We ran r2SCAN+rVV10 on one H2 molecule in amorphous phase of La2Si2O7 (at one cell's bottleneck, in a ring of 3 La, 1 Si and 4 O atoms, centred 1.73 Å from the nearest atom of the undisturbed glass, closest contact H to O 1.99 Å) (remark: a learned potential made the glass; bonds of the glass change; a lower path may be missing) and found that its jump length across the barrier is 1.8 angstrom, its greatest start-to-end displacement of an atom of the glass matrix in the activated hop is 1.9 angstrom, its diffusion barrier of that individual hop from its less stable site, with coarser settings is 0.32 eV and its diffusion barrier of that individual hop from its more stable site, with coarser settings is 0.45 eV.